trigonal Ag4InAl2 (#156) by r2SCAN meta-GGA → volume 17.7 Å³/atom
cubic NiCuZn2 (#225) by r2SCAN meta-GGA → states at the Fermi level per eV per atom of its element (Ni 3d) 0.58, states at the Fermi level per eV per atom of its element (Cu 3d) 0.087, states at the Fermi level per eV per atom of its element (Zn 3d) 0.010